Calculated properties

initially clean α-Al2O3(1-102) surface after adsorption of 6.6 HBr molecules per nm², 1.22 nm² surface cell by r2SCAN+rVV10 (remark: a rebuilt layer, which a real surface needn't reach; from a provisional projection) -> mean ICOHP per Br–Al bond, added Br with 1 Al neighbours -5.84 eV, ICOBI_avg (Br–Al) for added Br with 1 Br–Al bonds 0.74
CH3CHOH adsorbed on Ru(0001) precovered with 3.1 Me-amd per nm², 1.59 nm² cell, Me-amd: N,N'-dimethylacetamidinate by rev-vdW-DF2 (remark: this method missed its lab check on clean surfaces; the clean surface's cell may differ in width) -> ΔΔE_ads vs. clean surface (positive = weaker binding) 0.93 eV
zirconium silicate model compound SiF3-OZr(OH)3 undergoing H3PO4-facilitated Si–O hydrolysis in water, 3 extra explicit H2O, [etchant] = 1 M, associative pathway by PBE0-D3(BJ)/SMD//B3LYP-D4 (remark: this method missed its lab check; the metal has fewer neighbors than in many solids, so may react far more easily than its film; the metal may hold too few waters; forms with a further bridge, which can be much lower, were left out) -> Gibbs free energy barrier at 25 °C (largest rise from the reactants or any preceding minimum, including off-path minima) 41.9 kJ mol⁻¹, decadic logarithm of the Eyring–Polanyi rate per bond in s⁻¹ at 25 °C with etchant at 1 mol dm⁻³ 5.5
substrate-free Hf0.5Zr0.5O2 film with a thickness of 8 cation layers, cut parallel to the (011) plane of the polar Pca21 crystal, P ∥ c, alternating Hf/Zr planes, 1×2 cell, 3 adsorbed F⁻ (+ face) and 3 O → F (− face) per 75 Å² by LDA on r2SCAN+rVV10 geometries (remark: not checked against measurements; includes the effect of the field from its faces' net charge; the bare film is only metastable; it may have no barrier to the lower form; only metastable) -> total-energy change from the pristine slab per charge pair introduced at the surfaces, with HF as reactant and H2O as product (negative = exothermic) -3.287 eV
clean Cu(111), C atom (in C11H10Co2O5; bonded to O and Co, and to Cu of the surface; C-O 1.16 Å, C-Co 1.76 Å, C-surface Cu 2.19 Å; one of 2 alike) of the adsorbed product of the step CCTBA → CO* + C11H10Co2O5* (CCTBA dissociates at its Co-C bond), adsorbed at a surface density of 1.14 × 10¹⁴ per cm² by RPBE ΔSCF on r2SCAN+rVV10 geometries (remark: its lab check passed, but had no case like this; the product may have lower forms) -> C 1s BE (vs. E_F, one-point calibration to experiment) 285.80 eV
tantalum metal in Im-3m, cubic, S_i migration, rate-limiting transition state for 3D diffusion, S adjacent to 8 Ta by r2SCAN (remark: rough, from a coarse k-mesh) -> V_rel 19.9 Å³
α-quartz SiO2 in P3221, C on Si's site next to N on O's site, in its lowest form at each charge by HSE06 (remark: the supercell may bias an open shell's anisotropy; not checked against measurements) -> slope of the defect formation energy versus biaxial strain in the (001) plane (tensile positive) for charge state 0 109 meV/%, minimum ∂E_form/∂ε over orientations, uniaxial tension along [100] with lateral relaxation, charge state 0 20 meV/%, maximum ∂E_form/∂ε over orientations, uniaxial tension along [100] with lateral relaxation, charge state 0 76 meV/%
bare RuAl(110) surface, ordered monolayer of the alkyne C6H10 (R-C≡CH → RCC* + ½ H2, R = butyl), coverage 3.19 molecules nm⁻², 2 per surface cell by optB88-vdW on rev-vdW-DF2 geometries (remark: not checked against measurements; r2SCAN+rVV10's magnetism here may be an artefact; noisy by about 0.05 eV) -> bare-substrate work function 4.92 eV
a-In–Ga–Zn–O with cation ratio In:Ga:Zn = 5:1:6, Zn atom (bonded to 4 O; 2.97 Å from the defect) at interstitial H (charge -1; as a hydroxyl; nearest metals Zn at 2.3 Å, Zn at 2.4 Å, Zn at 2.5 Å, In at 2.5 Å and Zn at 2.8 Å) by HSE06 on r2SCAN geometries (remark: such values missed their lab check; a learned potential made the glass; it may ionize in a larger cell; metals trap two of the electrons, and in HSE06 such forms are almost never as stable as charge +1) -> electric quadrupole interaction constant C_Q(⁶⁷Zn) 20.3 MHz
bixbyite indium sesquioxide, pair made of Mg on the In site and Mo on the In site (MgIn–MoIn), q = +1, S = 1/2, 6-fold and 6-fold coordinated In sites with mean O–In distances of 2.18 and 2.19 Å, approximate C1 symmetry by PBEsol on HSE06 geometries -> N↑ − N↓ summed over all In atoms 0.09 electrons, N↑ − N↓ summed over all Mg atoms 0.00 electrons, N↑ − N↓ summed over all Mo atoms 0.65 electrons, N↑ − N↓ summed over all O atoms 0.26 electrons
LaF3(0001) slab, ligand transfer F* + AlCl3 → Cl* + AlFCl2, which hands Cl to a top La atom (originally bonded to 9 F), 1.33 nm² surface cell by RPBE//r2SCAN+rVV10 (remark: not checked against measurements) -> adsorption energy of the unreacted molecule (negative = exothermic) -1.06 eV, ΔE_r from isolated reactants to desorbed products -0.15 eV, energy of the adsorbed product state with respect to the separated reactants -1.63 eV, E_des(product) 1.48 eV
cubic SrTiO3 in Pm-3m, Be on Sr's site by HSE06 (remark: this charge state isn't settled) -> shortest Be–O bond length, q = +2 1.58 Å, off-center distance of the Be dopant, charge state +2 1.14 Å, shortest Be–O bond length, q = 0 1.56 Å, off-center distance of the Be dopant, charge state 0 1.40 Å